Calculated properties

InGa2Al3N6 (Cm), neutral Al vacancy (site 3 of 3), 36-atom cell; DFT-PBEsol; calculated widest gap near the Fermi level 1.399 eV; calculated gap between filled and empty levels 0.066 eV
monoclinic GaAlO3 (C2/m), (100) surface, 5.8 Å film; HSE06@PBE; electron affinity 3.25 eV
hexagonal Ta₂NbN₃ (P6̄2c, no. 190), (101̄0) face, 13.6 Å film; DFT-r2SCAN; density of states within about 0.2 eV of the Fermi level 0.312 states/eV per atom
monoclinic ordered In₀.₅Ga₀.₅Sb (Cm, no. 8), point defect V_Ga⁰, 36-atom cell; DFT-PBEsol; density of states within about 0.4 eV of the Fermi level 0.385 states/eV per atom
monoclinic InScTe₃ (Cm, no. 8); DFT-r2SCAN (remark: doubtful: it includes the strain energy of another functional's geometry); formation energy -0.86 eV per atom
orthorhombic CaZn₄Pd (Cmmm, no. 65); DFT-PBE; volume 17.8 Å³ per atom
trigonal NaAgCl₂ (P3m1, no. 156), point defect Zn_Ag (site 2 of 3), 1 in 9; DFT (LDA) (remark: doubtful: the moment doesn't fit the electron count, so bands are partly filled on this k-mesh); calculated widest gap near the Fermi level 1.546 eV; calculated gap between filled and empty levels 0.000 eV
GaBi (P4/nmm), (001) surface, 18.8 Å film; DFT-PBEsol; surface energy 0.29 J/m²
WMoS2Te2 (Cm), sheet, 2 layers; SCAN; electron affinity 3.91 eV
rhombohedral In₂Ga₂AlP₅ (R3m, no. 160), (112̄0) face, 7.9 Å film; DFT-r2SCAN; surface energy 0.77 J/m²
Mo₂ReS₅Se, free-standing 2D crystal; MACE-MPA-0 (machine-learned potential); formation energy -0.68 eV per atom
TaWGe2Si2 (C2/m), (100) surface, 4.1 Å film; DFT-PBE; work function 4.40 eV
CaHgF4 (Cmmm), (100) surface, 10.9 Å film; DFT-PBE (remark: doubtful: it includes the strain energy of another functional's geometry); surface energy 0.32 J/m²
monoclinic ordered Ta₀.₅Nb₀.₅P (Cm, no. 8); DFT-r2SCAN; mean distance from P to its 6 nearest neighbours 2.537 Å
cubic rhenium ditelluride (Pa3̄, no. 205), (001) face, 6.5 Å film; DFT-PBE; work function 3.98 eV
Ti3Ge2Si4 (C222); optB88-vdW; density of states within about 0.4 eV of the Fermi level 0.457 states/eV per atom
orthorhombic IrNiSi₂ (Pmm2, no. 25); RPBE (remark: doubtful: it includes the strain energy of another functional's geometry); formation energy -0.47 eV per atom
monoclinic ordered Ge₀.₂Si₀.₈ (C2/m, no. 12); DFT-PBEsol; formation energy 0.01 eV per atom
B19 WIr, (100) face, 13.3 Å film; DFT (LDA); work function 4.84 eV
monoclinic Hf₂ZrTi₂N₅ (C2/m, no. 12), point defect Sn_Ti, 1 in 6; DFT-r2SCAN; lattice constant a 9.989 Å; lattice constant b 4.482 Å; lattice constant c 7.055 Å; mean distance from the doped site to its 6 nearest neighbours 2.216 Å; change in volume per atom 2.132 %
monoclinic HgP₄ (P2₁/c, no. 14), (010) face, 7.8 Å film; HSE06@PBE; electron affinity 4.19 eV
trigonal Mg₂CdZn₃O₆ (P3m1, no. 156); PBE0; calculated widest gap near the Fermi level 2.540 eV; calculated gap between filled and empty levels 2.540 eV
ZrNbN2 (P-6m2); AM05; calculated band gap 0.00 eV
monoclinic CoPtSi₂ (P2₁, no. 4), (001) face, 9.4 Å film; MACE-MPA-0 (machine-learned potential); surface energy 1.25 J/m²